DFT results

The reaction Al-O + H2O → Al-OH + H-O of one molecule with one Al-O bond in amorphous-phase Al2O3 (one bond chosen for a low-lying TS, d(Al–O) = 1.72 Å, ∠Al–O–Al = 127° and 148° from this bond, 4 O on the attacked Al, 3 Al on the leaving O) was studied in PBE0-D3(BJ) on r²SCAN+rVV10 geometries (remark: the same calculation in r2SCAN+rVV10 missed its lab check on reaction energies; a learned potential made the glass; other bonds change too; the search is unsure in glasses with a metal; the attacked bond doesn't fully break; includes a lasting rearrangement of the glass), where its E(product) − E(empty glass) − E(free molecule) equals -1.01 eV.
An O atom (bonded to 1 In and 2 Ga; 2.94 Å from the defect) at interstitial H (charge -1; as a hydroxyl; nearest metals Ga at 2.4 Å, Ga at 2.5 Å, In at 2.7 Å, Ga at 2.8 Å and In at 3.0 Å) in amorphous ternary oxide containing indium and gallium in a mole ratio of 3 to 1 was studied in DFT-r2SCAN (remark: such values missed their lab check; a learned potential made the glass; it may ionize in a larger cell; metals trap two of the electrons, and in HSE06 such forms are almost never as stable as charge +1; includes a lasting rearrangement of the glass), where its ¹⁷O NMR quadrupolar coupling parameter C_Q equals 5.19 MHz and its quadrupole asymmetry parameter η equals 0.14.